First-principles data

| Crystal | System | Functional | Remark | Result |
|---|---|---|---|---|
| Si(100)-(2×1) slab fully H-capped at the dimers, one H per dimer atom | etch step (*Si)2(*SiH)SiH + CF2(g) → (*Si)2SiH-CF2-*SiH (CF2 inserting into the Si-Si dimer bond), A = 1.18 nm² per surface cell | transition-state theory on HSE06-D3(BJ)//r²SCAN+rVV10 with a CCSD(T) cluster correction | r2SCAN+rVV10 missed its lab check on barriers | log10 of the rate of crossing the barrier in s⁻¹ (from the gas at 1 Torr, per free site, 25 °C) -11.9; log10 of the rate of crossing the barrier in s⁻¹ (from the gas at 1 Torr, per free site, 250 °C) -6.2; log10 of the rate of crossing the barrier in s⁻¹ (from the gas at 1 Torr, per free site, 600 °C) -3.0; log10 of the rate constant of crossing the barrier in s⁻¹ (from the adsorbed state, 25 °C) -3.4 |
| otherwise H-covered Si(001)-2×1 | reaction Ge2H6(g) → Ge2H5* + H* (dissociative adsorption) at the two atoms of one dimer (bare Ge and bare Ge), 2.36 nm² cell | transition-state theory on ωB97M-V//r²SCAN+rVV10 | r2SCAN+rVV10 missed its lab check on barriers | log10 of the rate of crossing the barrier in s⁻¹ (from the gas at 1 Torr, per free site, 400 °C) 0.4; log10 of the rate of crossing the barrier in s⁻¹ (from the gas at 1 Torr, per free site, 600 °C) 0.7; log10 of the rate of crossing the barrier in s⁻¹ (from the gas at 1 Torr, per free site, 800 °C) 0.9; log10 of the rate of crossing the barrier in s⁻¹ (from the gas at 1 Torr, per free site, 1000 °C) 1.1; log10 of the rate constant of crossing the barrier in s⁻¹ (from the adsorbed state, 400 °C) 7.1; log10 of the rate constant of crossing the barrier in s⁻¹ (from the adsorbed state, 600 °C) 8.3 |
| SiO₂(101) surface (α-cristobalite) bearing 4.9 OH/nm² as single silanols | reaction O-SiMe3* + WF6 → O-WF5* + SiMe3F (inhibitor's displacement; following O-H* + SiMe3(NMe2) → O-SiMe3* + HNMe2; the grafted Si is bonded to one O of the surface), lateral cell area of 1.63 nm² | transition-state theory on RPBE//r²SCAN+rVV10 | not checked against measurements; a higher saddle may lie on the way | log10 of the rate of crossing the barrier in s⁻¹ (from the gas at 1 Torr, per free site, 100 °C) -49.1; log10 of the rate of crossing the barrier in s⁻¹ (from the gas at 1 Torr, per free site, 200 °C) -38.9; log10 of the rate of crossing the barrier in s⁻¹ (from the gas at 1 Torr, per free site, 300 °C) -32.3; log10 of the rate of crossing the barrier in s⁻¹ (from the gas at 1 Torr, per free site, 400 °C) -27.6 |
| bare AlN(11-20) | reaction SiH4(g) → SiH3* + H* (dissociative adsorption; SiH3 goes to the N atom and H to the Al atom) at two bonded surface atoms (bare Al and bare N), lateral cell area of 1.07 nm² | transition-state theory on rev-vdW-DF2//r²SCAN+rVV10 | r2SCAN+rVV10 missed its lab check on barriers | log10 of the rate of crossing the barrier in s⁻¹ (from the gas at 1 Torr, per free site, 1100 °C) 4.1; log10 of the rate of crossing the barrier in s⁻¹ (from the gas at 1 Torr, per free site, 1350 °C) 3.9; log10 of the rate of crossing the barrier in s⁻¹ (from the gas at 1 Torr, per free site, 1600 °C) 3.7; log10 of the rate constant of crossing the barrier in s⁻¹ (from the adsorbed state, 1100 °C) 12.5; log10 of the rate constant of crossing the barrier in s⁻¹ (from the adsorbed state, 1350 °C) 12.5; log10 of the rate constant of crossing the barrier in s⁻¹ (from the adsorbed state, 1600 °C) 12.5 |
| Cl-covered Ge(001)-2×1 | reaction P(SiH3)3(g) + Cl* → P(SiH3)2* + SiH3Cl(g) (exchange with a surface group; the two bonds swap partners) at a surface Ge atom, 2.56 nm² cell | transition-state theory on ωB97M-V//r²SCAN+rVV10 | not checked against measurements | log10 of the rate of crossing the barrier in s⁻¹ (from the gas at 1 Torr, per free site, 300 °C) -3.1; log10 of the rate of crossing the barrier in s⁻¹ (from the gas at 1 Torr, per free site, 400 °C) -2.8; log10 of the rate of crossing the barrier in s⁻¹ (from the gas at 1 Torr, per free site, 500 °C) -2.6; log10 of the rate constant of crossing the barrier in s⁻¹ (from the adsorbed state, 300 °C) 5.4; log10 of the rate constant of crossing the barrier in s⁻¹ (from the adsorbed state, 400 °C) 6.2; log10 of the rate constant of crossing the barrier in s⁻¹ (from the adsorbed state, 500 °C) 6.8 |
| β-Si3N4(0001) with 6.0 NH2 and 6.0 NH per nm² | etch step (*N)2(*NH)SiF + HF(g) → (*N)2SiF2···*NH2 (HF adding across the Si-N back bond (to *NH); biaxially strained by -2%), 1.44 nm² cell | transition-state theory on rev-vdW-DF2//r²SCAN+rVV10 | r2SCAN+rVV10 missed its lab check on barriers; a lower path may exist | log10 of the rate of crossing the barrier in s⁻¹ (from the gas at 1 Torr, per free site, 25 °C) -10.8; log10 of the rate of crossing the barrier in s⁻¹ (from the gas at 1 Torr, per free site, 250 °C) -5.2; log10 of the rate of crossing the barrier in s⁻¹ (from the gas at 1 Torr, per free site, 600 °C) -2.2; log10 of the rate constant of crossing the barrier in s⁻¹ (from the adsorbed state, 25 °C) -8.4; log10 of the rate constant of crossing the barrier in s⁻¹ (from the adsorbed state, 250 °C) 0.2; log10 of the rate constant of crossing the barrier in s⁻¹ (from the adsorbed state, 600 °C) 4.7 |
| amorphous AlF3 | ligand transfer F* + Al(CH3)3 → CH3* + AlF(CH3)2, which hands CH3 to a top Al atom (originally bonded to 5 F), 1.39 nm² cell | transition-state theory on HSE06-D3(BJ)//r²SCAN+rVV10 | r2SCAN+rVV10 missed its lab check on barriers; a higher saddle may lie on the way; one site of one small amorphous model; the products lie above the transition state | log10 of the rate of crossing the barrier in s⁻¹ (from the gas at 1 Torr, per free site, 350 °C) 4.2; log10 of the rate constant of crossing the barrier in s⁻¹ (from the adsorbed state, 150 °C) 11.0; log10 of the rate constant of crossing the barrier in s⁻¹ (from the adsorbed state, 250 °C) 11.4; log10 of the rate constant of crossing the barrier in s⁻¹ (from the adsorbed state, 350 °C) 11.6 |
| clean rutile TiO₂(110) surface | etch step CH3Cl(g) → CH3 (on 1 O) + Cl (on 1 Ti) (CH3Cl breaking its C-Cl bond), A = 1.15 nm² per surface cell | transition-state theory on r²SCAN+rVV10 | not checked against measurements; sensitive to the slab's thickness | log10 of the rate of crossing the barrier in s⁻¹ (from the gas at 1 Torr, per free site, 250 °C) -8.5; log10 of the rate of crossing the barrier in s⁻¹ (from the gas at 1 Torr, per free site, 600 °C) -4.2; log10 of the rate constant of crossing the barrier in s⁻¹ (from the adsorbed state, 25 °C) -16.7; log10 of the rate constant of crossing the barrier in s⁻¹ (from the adsorbed state, 250 °C) -4.4; log10 of the rate constant of crossing the barrier in s⁻¹ (from the adsorbed state, 600 °C) 2.1 |